compound & space group & case & functional & remark & result \\
\hline
a-ZrO$_{2}$ & - & reaction Zr-O + HBr → Zr-Br + H-O of one molecule with one Zr-O bond, for one 1.94 Å Zr–O bond chosen for its low-energy transition state, attacked Zr coordinated by 6 O, leaving O by 2 Zr, Zr–O–Zr angle 150° & rev-vdW-DF2 on r2SCAN+rVV10 geometries & the same calculation in r2SCAN+rVV10 missed its lab check on reaction energies; a learned potential made the glass; other bonds change too; the search is unsure in glasses with a metal; the molecule falls apart with no barrier; the attacked bond doesn't fully break & reaction energy relative to the gas-phase molecule and the pristine glass (negative = exothermic) -0.24 eV \\
4H-SiC & P63mc & Sc on Si's site next to vanadium (V, which isn't a vacancy) on Si's site, 4H polytype, charge +1, spin 1/2, on the quasi-cubic site of Si and the quasi-cubic site of Si, about C1 symmetry, nucleus: Sc with 5 C at 2.08 to 2.94 Å, part of the defect, 2.17 Å from the atom with the most spin & DD-PBE0 on HSE06 geometries & - & atomic spin population (Voronoi partitioning) 0.099 electrons \\
loss of one H atom from adsorbed CH$_{2}$NH$_{2}$ to the Si/Ti-terminated Ti$_{5}$Si$_{3}$(0001) surface, leaving CH$_{2}$NH* and H* & - & - & optB88-vdW//rev-vdW-DF2 & the same calculation in rev-vdW-DF2 missed its lab check; the program warned about an electronic state & E$_{TS}$ − E$_{IS}$, with the adsorbed reactant as initial state 1.29 eV \\
Ru(dmbd)(CO)3 adsorbed on Ru(10-15) precovered with 5.9 CO per nm² & - & 1.69 nm² cell, dmbd: 2,3-dimethylbutadiene & RPBE//rev-vdW-DF2 & the same calculation in rev-vdW-DF2 missed its lab check on clean surfaces; it may split as it lands & shift in adsorption energy vs. the clean surface (positive if weaker) 1.59 eV \\
wurtzite GaN & - & Li-Li pair ($\mathrm{Li_{Ga}}$–$\mathrm{Li_{i}}$), charge 0, spin 1/2, about Cs symmetry, nucleus: Ga with 4 N at 1.93 to 1.96 Å, 1.94 Å from the atom with the most spin & PBEsol on HSE06 geometries & - & ⁶⁹Ga quadrupolar coupling constant C$_{Q}$ 12.1 MHz; atomic spin population (Voronoi partitioning) -0.003 electrons \\
diamond (C) & - & Be-vacancy pair ($\mathrm{Be_{C}}$–$\mathrm{Vac_{C}}$), charge -2, spin 1, about C3v symmetry, nucleus: C with 4 C at 1.51 to 1.55 Å, 1.51 Å from the atom with the most spin, mean of 6 alike & HSE06 & - & ¹³C hyperfine tensor eigenvalue with the smallest absolute value -4.43 MHz; intermediate-magnitude principal value of the ¹³C hyperfine tensor -7.35 MHz; ¹³C hyperfine principal value A$_{zz}$ (largest in magnitude) -7.71 MHz; core contribution to A$_{iso}$(¹³C) 0.44 MHz \\
Si$_{3}$N$_{4}$ & #159 & α-Si$_{3}$N$_{4}$-type, (0001)[11-20] shear, other stresses relaxed & PBEsol & the indices depend on the axes' setting, which may be turned 180° about c from the usual one & Cauchy shear stress τ under 1.4% shear deformation 1.70 GPa; Cauchy shear stress τ under 3.5% shear deformation 4.25 GPa; Cauchy shear stress τ under 7% shear deformation 8.51 GPa; Cauchy shear stress τ under 10.5% shear deformation 12.8 GPa; Cauchy shear stress τ under 14% shear deformation 17.0 GPa; Cauchy shear stress τ under 17.5% shear deformation 21.3 GPa \\
alpha-Al$_{2}$O$_{3}$ & - & Cl-Ga pair ($\mathrm{Cl_{O}}$–$\mathrm{Ga_{Al}}$), charge state -1 & r2SCAN & such values missed their lab check, which had only other elements & initial-state shift in Al 2p core-electron binding energy (ΔCEBE) from its perfect-crystal value, for a single atom 2.4 Å from the defect center -0.49 eV; initial-state shift in Al 2p core-electron binding energy (ΔCEBE) from its perfect-crystal value, for a single atom 2.6 Å from the defect center -0.46 eV; initial-state shift in Al 2p core-electron binding energy (ΔCEBE) from its perfect-crystal value, for a single atom 3.2 Å from the defect center -0.17 eV; initial-state shift in Al 2p core-electron binding energy (ΔCEBE) from its perfect-crystal value, for a single atom 3.4 Å from the defect center -0.60 eV \\
NH$_{2}$* on Al/Cu-terminated η2-CuAl(001) (b < c < a) & - & 1.23 nm² of surface per periodic cell & r2SCAN+rVV10//rev-vdW-DF2 & not checked against measurements & ΔE$_{f}$ per adsorbate at 0.8 nm^-2 vs. NH$_{3}$(g) and H$_{2}$(g), mean -1.25 eV \\
fluorine impurity diffusion along the Σ7 [-111](321) STGB of FCC iridium & - & - & r2SCAN & this method missed its lab check & E$_{segr}$ vs the solute in its ground-state site in bulk Ir (<0 = bound) -1.66 eV \\
O-deficient site (V_O) with added N close to the a-ZrO$_{2}$/a-SiO$_{2}$ interface & - & z = 0.3 Å into amorphous ZrO$_{2}$, with z = 0 at interface 1 & HISS & one site in one model; a metastable level in HSE06; the defect moves or rebonds away from this site; includes a wider rearrangement of the stack; the same calculation in HSE06 missed its lab check & +3/+2 trap level above the valence band edge of amorphous ZrO$_{2}$ 1.98 eV; +2/+1 trap level above the valence band edge of amorphous ZrO$_{2}$ 1.71 eV \\
gas-phase ligand-exchange reaction CoCl$_{2}$ + AlH(CH$_{3}$)$_{2}$ → CoHCl + Al(CH$_{3}$)$_{2}$Cl & - & - & collision-limit rate theory on PBE0-D3(BJ)//ωB97X-D3(BJ) & not checked against measurements; no saddle was found, and the real rate may be far lower; one step's saddle wasn't found in DFT; the pair may be trapped as a complex & decadic logarithm of an upper limit on the reaction rate constant in cm³ per molecule per second at 100 °C in the high-pressure limit -9.5; decadic logarithm of an upper limit on the reaction rate constant in cm³ per molecule per second at 200 °C in the high-pressure limit -9.4; decadic logarithm of an upper limit on the reaction rate constant in cm³ per molecule per second at 300 °C in the high-pressure limit -9.4; decadic logarithm of an upper limit on the reaction rate constant in cm³ per molecule per second at 400 °C in the high-pressure limit -9.3 \\
zincblende BN & - & interstitial B ($\mathrm{B_{i}}$), spin magnetic moments of 0 and 1 μB in charge states +3 and +2, respectively & DD-r2SCAN & one charge is never the lowest (negative U); one vibration describes it poorly; from an extrapolated curve; such values missed their lab check & Huang–Rhys factor on the q = +2 potential energy surface, starting from the q = +3 structure 35 \\
α-cristobalite SiO$_{2}$(101) surface with 4.9 single silanol groups/nm² & - & reaction O-W(NtBu)2(NMe2)* + NH3 → O-W(NtBu)2(NH2)* + HNMe2 (co-reactant's ligand exchange; following O-H* + W(NtBu)2(NMe2)2 → O-W(NtBu)2(NMe2)* + HNMe2; the grafted W is bonded to one O of the surface), calculated in a cell of 1.63 square nanometers & HSE06-D3(BJ)//r2SCAN+rVV10 & r2SCAN+rVV10 missed its lab check on barriers; a higher saddle may lie on the way & barrier height ΔE‡ referenced to the adsorbed reactant state 0.98 eV; saddle-point energy relative to the reactant asymptote 0.28 eV; reverse activation barrier from an intermediate 0.12 eV; overall barrier height including desorption, max(E$_{j}$ − E$_{i}$) over all states i and later states j 1.15 eV \\
reaction Al(N(CH3)2)2(iPr-amd)* → Al(N(CH3)2)2* + iPr-amd* on Al-terminated Ni2Al3(10-11) & - & iPr-amd: N,N'-diisopropylacetamidinate & optB88-vdW//rev-vdW-DF2 & this method puts whole depositions too far uphill & ΔE$_{r}$ (each adsorbed species calculated separately) -0.77 eV \\
a-Ga$_{2}$O$_{3}$ & - & one Ne atom, at one cell's bottleneck, in a ring of 6 Ga and 6 O atoms, centred 0.73 Å from the nearest atom of the undisturbed glass, closest contact Ne to Ga 2.31 Å & r2SCAN+rVV10 & not checked against measurements; a learned potential made the glass; bonds of the glass change; the barrier is only a lower bound for its path; one of the path's saddles is unconfirmed, so the barrier may be too low; a lower path may be missing & E$_{TS}$ − E$_{gas}$ for permeation (TS: highest point of the easiest path through the glass, gas: free-gas reference state) 2.89 eV; diffusion activation energy E$_{D}$ (maximum along the most favourable pathway through the glass, measured from the most stable site) 2.79 eV; zero-point contribution to the permeation barrier 0.03 eV \\
amorphous In-Zn oxide (In:Zn = 1:2) & - & Zn atom (bonded to 4 O at 1.96 to 2.08 Å), defect-free, quenched sample 6 & LAK on r2SCAN geometries & such values missed their lab check; a learned potential made the glass & QCC C_Q for Zn-67 -19.1 MHz \\
a-InGaO (In:Ga = 1:1) & - & Ga atom (neighbours O at 1.83, 1.84 and 1.90 Å; nearest metal Ga at 3.17 Å; 1.62 Å from the defect) with the most spin in its sphere at an O vacancy (charge +1; the missing O was bonded to 1 In and 2 Ga; nearest metals Ga at 1.6 Å, In at 2.1 Å, Ga at 2.8 Å, In at 3.4 Å and Ga at 3.5 Å) & r2SCAN & not checked against measurements; a learned potential made the glass; this method's Ga and In couplings were 30 to 70% too small in two measured radicals; the isotropic part lacks core polarization & isotropic hyperfine parameter for ⁶⁹Ga 1392 MHz; smallest-magnitude principal value of the ⁶⁹Ga hyperfine tensor 1330 MHz; principal ⁶⁹Ga HFCC (middle in magnitude) 1336 MHz; ⁶⁹Ga hyperfine coupling A$_{zz}$ (largest-magnitude principal value) 1511 MHz \\
amorphous Ga-Zn oxide (Ga:Zn = 1:2) & - & O atom (neighbours Zn at 1.85 Å (which has 3 O), Ga at 1.87 Å (4 O), Ga at 1.91 Å (4 O); 1.99 Å from the defect) at an O vacancy (charge +2; the missing O was bonded to 1 Ga and 2 Zn; nearest metals Zn at 1.8 Å, Ga at 1.9 Å, Zn at 2.2 Å, Ga at 3.1 Å and Zn at 3.4 Å), 1 eV broadening, energy scale calibrated to ZnO's measured peak & r2SCAN with half a core hole & not checked against measurements; a learned potential made the glass; includes a lasting rearrangement of the glass & O K-edge absorption intensity at the top of peak 1 of 2 (as a cross section) 0.79 Mb; oxygen K-edge photoabsorption cross section at peak 2 of 2 1.22 Mb \\
OsSi & #221 & suspended (110)-oriented film, 1.25 nm in thickness,, 6-layer slab at 300 K, current in the [001] direction, from site projections within atomic spheres & r2SCAN & - & layer-resolved ballistic conductance fraction (layer 1 from the top, mixed Os–Si plane) 26.6 %; layer-resolved ballistic conductance fraction (layer 2 from the top, mixed Os–Si plane) 12.1 %; layer-resolved ballistic conductance fraction (layer 3 from the top, mixed Os–Si plane) 11.3 % \\
La in place of Al at the 180° domain wall on (10-10) in wurtzite AlN & - & the zigzag inversion boundary IDB*, charge 0, one defect per 185 Å² of wall & LDA on r2SCAN+rVV10 geometries & not checked against measurements & absolute energy difference between the two domains 0.000 eV \\
V_OH defect (one H inside an O vacancy) in a-In-Hf-Zn-O with In:Hf:Zn = 3:1:2 & - & 12 sampled electron trap sites, E$_{F}$ at the CBM & HSE06 & a learned potential made the glass; not checked against measurements & percentage of sites whose stable charge state is +1 100 % \\
AlN(10-10), with one NH2 on each top Al and one H on each top N & - & reaction N-AlMeCl* + NH2 → N-AlCl(NH2)* + Me (ligand's substitution by a radical; following N-H* + AlMe2Cl → N-AlMeCl* + CH4; the grafted Al is bonded to one N and one NH2 of the surface), 0.93 nm² cell & r2SCAN+rVV10 & - & new Al-N bond length in the product 1.85 angstrom \\
aqueous redox couple [Cu(C$_{6}$H$_{5}$O$_{3}$)(H$_{2}$O)$_{4}$]⁺/[Cu(C$_{6}$H$_{5}$O$_{3}$)(H$_{2}$O)$_{2}$], written as [Cu(C$_{6}$H$_{5}$O$_{3}$)(H$_{2}$O)$_{4}$]⁺ + e⁻ ⇌ [Cu(C$_{6}$H$_{5}$O$_{3}$)(H$_{2}$O)$_{2}$] + 2 H$_{2}$O & - & ligand, in any protonation state: maltolate & PBE0-D3(BJ)/SMD//B3LYP-D4 with 12 explicit outer waters & the method's mean absolute error on like measurements is 0.19 V & E° vs SHE 0.08 V \\